Computed values

Ni5Pd3 (P2/m), +0.75% shear, axes [100] and [010]
functional: PBEsol
density of states within about 0.2 eV of the Fermi level: 1.601 states/eV per atom
spin polarisation near the Fermi level: -75.63 %
largest spin moment on one atom: 0.772 μB
energy relative to the unstrained cell: 0.226 meV/atom
shear stress: 0.792 GPa